formula; space group; theory; result
Rb2UO2S2; C2/m; r2SCAN+rVV10; bulk modulus B_0 33 GPa
monoclinic CaAg2GaF8; P2/m, #10; DFT (r2SCAN); "44 component of the elastic stiffness tensor in Voigt notation 9.4 GPa; 55 component of the elastic stiffness tensor in Voigt notation 30.9 GPa; 66 component of the elastic stiffness tensor in Voigt notation 14.7 GPa; 15 component of the elastic stiffness tensor in Voigt notation -13.3 GPa; 25 component of the elastic stiffness tensor in Voigt notation 0.9 GPa; 35 component of the elastic stiffness tensor in Voigt notation 0.3 GPa"
cubic Sr4AgTi3O12; Im-3m, #229; DFT (r2SCAN); bulk modulus B_0 172 GPa
Ta3W2Cr; Cmmm; DFT (r2SCAN); formation energy per atom -0.01 eV atom⁻¹